First-principles data

Pt8Al21 (space group I41/a), Ni substituting for Pt (10-fold site), 1 in 16 / r²SCAN / density of states within about 0.4 eV of the Fermi energy 0.196 states/eV per atom
Ge₉Si₂C (space group P3m1), neutral vacant germanium site (Va_Ge) (site 7 of 9), 48-atom cell / r²SCAN / density of states within about 0.4 eV of the Fermi energy 0.110 states/eV per atom